{"formula": "wurtzite GaSb(10-10) surface", "case": "7.5 Å thick", "xc": "HSE06@PBE", "electron affinity χ [eV]": 3.73, "measured": "GaSb (F-43m): electron affinity 4.03 eV"}
{"formula": "HfSnO4(100) surface", "sg": "P21/m", "case": "11.3 Å thick", "xc": "TPSS", "remark": "doubtful: it includes the strain energy of another functional's geometry", "E_surf [J m⁻²]": 1.34}
{"formula": "PbGeO4", "case": "(010) slab, film thickness ca. 10 Å, Miller indices {110} referred to the underlying tetragonal lattice", "xc": "DFT (PBE)", "ionization energy [eV]": 7.14}
{"formula": "NiSi", "case": "(001) slab, approx. thickness 8 Å, Ge instead of the outermost Si", "xc": "DFT (PBE)", "mean NN distance [Å]": 2.297, "thickness excluding van der Waals radii [Å]": 7.721, "substituent–host NN distance in the slab [Å]": 2.396}
{"formula": "MgCu2-type ZrV2", "case": "neutral vanadium-on-Zr antisite defect, 24-atom supercell", "xc": "DFT (r2SCAN)", "average displacement of first-nearest-neighbor atoms away from the defect site [Å]": -0.085, "greatest distance moved by any host atom [Å]": 0.110}
{"formula": "BiP(11-20) surface", "sg": "R3m", "case": "12.2 Å thick", "xc": "PBE+D3(BJ)", "electron affinity χ [eV]": 4.12}
{"formula": "In2GaAlAs4", "sg": "I-4", "case": "point defect Sn_Al, substituted fraction x = 1/4", "xc": "PET-OMat-S (machine-learned potential)", "ΔE_sub [eV]": 0.98}
{"formula": "TiCoSi(10-10) surface", "sg": "P-62m", "case": "15.5 Å thick", "xc": "DFT-LDA", "mean density of states in a window of roughly ±0.2 eV centred on E_F [states/eV per atom]": 0.912}
{"formula": "Hf2Nb3WN6", "sg": "P3m1", "case": "neutral point defect W_Hf (site 1 of 2), 48-atom supercell", "xc": "DFT (PBE)", "average displacement of first-nearest-neighbor atoms away from the defect site [Å]": -0.043, "greatest distance moved by any host atom [Å]": 0.046}
{"formula": "Sc4InN5", "sg": "R-3m", "xc": "DFT-LDA", "remark": "doubtful", "mean clamped-ion dielectric constant": 10.86, "n_avg (long-wavelength limit, mean over directions)": 3.295}
{"formula": "PtSeTe(11-20) surface", "sg": "P3m1", "case": "7.8 Å thick", "xc": "PET-MAD-S 1.6 (machine-learned potential)", "E_surf [J m⁻²]": 0.97}
{"formula": "Ru7Ir3", "sg": "P3m1", "xc": "PW91", "mean density of states in a window of roughly ±0.4 eV centred on E_F [states/eV per atom]": 0.853}
{"formula": "wurtzite GaP", "sg": "P63mc", "case": "(10-10) surface, 10.1 Å film", "xc": "HSE06@PBE", "electron affinity χ [eV]": 3.52, "measured": "GaP (cubic, F-43m): electron affinity 4 eV"}
{"formula": "HfPtGe2(100) surface", "sg": "Pmn21", "case": "7.6 Å thick", "xc": "DFT (PBEsol)", "E_surf [J m⁻²]": 1.58}
{"formula": "CdSn5O6", "sg": "Pmm2", "case": "two-dimensional crystal, 1 ML", "xc": "PBE+D3(BJ)", "cleavage energy [J m⁻²]": 0.55}
{"formula": "In3NAs2(11-20) surface", "sg": "P3m1", "case": "8.0 Å thick", "xc": "DFT-LDA", "electron affinity χ [eV]": 4.68}
{"formula": "HfVS4", "sg": "P2/m", "case": "two-dimensional crystal, 1 ML", "xc": "PBE+D3(BJ)", "mean density of states in a window of roughly ±0.2 eV centred on E_F [states/eV per atom]": 0.458, "near-E_F spin polarization [%]": 89.62, "maximum site-projected spin moment [Bohr magnetons]": 1.052}
{"formula": "C49 TiSi2", "sg": "Cmcm", "case": "(001) surface, 8.9 Å film", "xc": "DFT (PBEsol)", "mean density of states in a window of roughly ±0.2 eV centred on E_F [states/eV per atom]": 0.348}
{"formula": "orthorhombic Sb2Se3", "sg": "Pnma", "case": "two-dimensional crystal, 1 ML", "xc": "PBEsol+D3", "conduction-band effective mass [m0]": 0.13}
{"formula": "MgCd2ZnS4", "sg": "P3m1", "xc": "DFT (PBE)", "m_h* (harmonic average over directions) [m0]": 0.502}
{"formula": "Na4BrF3", "sg": "Pm-3m", "xc": "DFT (r2SCAN)", "m_h* (harmonic average over directions) [m0]": 1.674}
{"formula": "CaSnTa2O7", "sg": "Imma", "xc": "PBE0", "remark": "doubtful: it includes the strain energy of another functional's geometry", "formation energy referenced to the Fd-3m phases of Ca2Ta2O7 and Sn2Ta2O7 [meV atom⁻¹]": -5.194}
{"formula": "Al2GeSiO7", "sg": "Cm", "xc": "HSE06@PBE", "calculated electronic band gap [eV]": 5.59}
{"formula": "B32 LiZn(111) surface", "case": "3.6 Å thick", "xc": "DFT (r2SCAN)", "calculated electronic band gap [eV]": 0.00}
{"formula": "HfTiN(100) surface", "sg": "Pmn21", "case": "7.8 Å thick", "xc": "DFT (PBEsol)", "electron work function [eV]": 3.26}
{"formula": "LiGaS2(10-10) surface", "sg": "P-3m1", "case": "12.2 Å thick", "xc": "DFT (PBEsol)", "ionization energy [eV]": 6.29}
{"formula": "α-CdSO4(100) surface", "sg": "Pmn21", "case": "13.2 Å thick", "xc": "hybrid DFT (HSE06)", "electron affinity χ [eV]": 4.27}
{"formula": "Sb4AsTe4Br", "case": "Mg substituting for Sb (site 4 of 4) in a sheet, 12.5% Mg", "xc": "DFT (PBE)", "remark": "doubtful", "electron work function [eV]": 5.12}
{"formula": "AlOCl", "sg": "Pmmn", "xc": "HSE06@PBE", "calculated minimum direct band gap [eV]": 7.623}
{"formula": "SnGeO4(010) surface", "sg": "Cmmm", "case": "9.8 Å thick", "xc": "DFT (PBE)", "remark": "doubtful: it includes the strain energy of another functional's geometry", "E_surf [J m⁻²]": 0.99}
{"formula": "BAs", "sg": "P63/mmc", "case": "C substituting for As, 1 in 24", "xc": "rev-vdW-DF2", "ΔE_sub [eV]": 0.34}
{"formula": "PdAu", "sg": "R-3m", "case": "point defect Cu_Pd, substituted fraction x = 1/16", "xc": "MACE-MPA-0 (machine-learned potential)", "ΔE_sub [eV]": -0.06}